Computed values

Au substituting for Pt in BaCaPtAl [R3m] (14.3% Au) was studied in MS-B86bl, where its average DOS within approximately ±0.4 eV of the Fermi level equals 0.888 states/eV per atom.
Within r2SCAN+SOC, the molybdenum nitride Mo3N2 [C2/c, monoclinic] is found to have an average DOS within approximately ±0.4 eV of the Fermi level of 0.557 states/eV per atom.
Within HSE06, silicon-site aluminum (Al_Si) (4-fold site) in lanthanum gold gallium silicide La2Au4GaSi3 [C222, orthorhombic] (1 in 9) is found to have an average DOS within approximately ±0.4 eV of the Fermi level of 0.273 states/eV per atom.
A neutral vacant aluminum site (Va_Al) (3-fold site) in erbium aluminum carbide ErAl3C3 [P63/mmc, hexagonal] (42-atom cell) was studied in v2-sregTM, where its average DOS within approximately ±0.4 eV of the Fermi level equals 0.188 states/eV per atom, its spin polarization near E_F equals -11.54 %, its M_tot per cell equals 19.84 Bohr magnetons and its largest on-site spin moment equals 2.954 Bohr magnetons.
CaPtPdIn intermetallic [F-43m, cubic] was studied in r2SCAN, where its formation energy from the elements equals -0.73 eV/atom.
Neutral lithium in an interstitial position (Li_i) in trigonal Ge2Bi2Te5 (36-atom cell) was studied in r2SCAN+rVV10, where its largest host-atom relaxation distance equals 0.208 Å.
Within r2SCAN, silicon-site aluminum (Al_Si) (site 2 of 3) in silica [C2/m, monoclinic] (1 in 12) is found to have a M_tot per cell of 1 Bohr magnetons and a largest on-site spin moment of 0.182 Bohr magnetons.
Within r2SCAN, the titanium iron ruthenium silicide Ti3FeRu5Si3 [Imm2, orthorhombic] is found to have an average distance from Ru to its 8 nearest neighbors of 2.568 Å.
the hafnium zirconium cobalt silicide Hf2ZrCo4Si4 [Immm, orthorhombic] was studied in MACE-MPA-0 (machine-learned potential), where its polycrystalline transverse sound velocity equals 3.627 km/s and its Debye temperature from elastic constants equals 496.9 K.
A neutral vacant manganese site (Va_Mn) in HfNbMnCo intermetallic [F-43m, cubic] (32-atom cell) was studied in TM, where its average DOS within approximately ±0.4 eV of the Fermi level equals 0.624 states/eV per atom, its spin polarization near E_F equals 43.83 %, its M_tot per cell equals 7.736 Bohr magnetons and its largest on-site spin moment equals 1.241 Bohr magnetons.
A neutral molybdenum antisite on the tungsten site (Mo_W) in tungsten molybdenum rhenium sulfide W2MoReS8 [Imm2, orthorhombic] (24-atom cell) was studied in rev-vdW-DF2, where its average DOS within approximately ±0.4 eV of the Fermi level equals 0.253 states/eV per atom.
Within PBEsol+SOC, the (010) face of lithium silver ruthenium oxide LiAg3Ru2O6 [C2/m, monoclinic] (4.4 Å film) is found to have a magnetic moment per atom of 0.14 μB/atom.
Within r2SCAN, the (110) face of yttrium iridium germanide YIrGe [Pnma, orthorhombic] (5.4 Å film) is found to have an avg. NN distance r_NN of 2.564 Å, a z_max − z_min of the slab's atomic positions of 4.430 Å and a minimum nearest-neighbour distance of 2.345 Å.
The (11-20) face of ZnCd2SSe2 [P3m1, trigonal] (10.3 Å film) was studied in PET-OMat-S (machine-learned potential), where its surface formation energy equals 0.28 J m⁻².
copper tantalum telluride [P-43m, cubic] was studied in M06-SX, where its computed largest energy gap near the Fermi level equals 1.999 eV and its computed energy gap between occupied and unoccupied states equals 1.999 eV.
Within rev-vdW-DF2, a neutral vacant tin site (Va_Sn) in cadmium tin sulfide CdSnS2 [P4/mmm, tetragonal] (32-atom cell) is found to have an average DOS within approximately ±0.4 eV of the Fermi level of 0.213 states/eV per atom.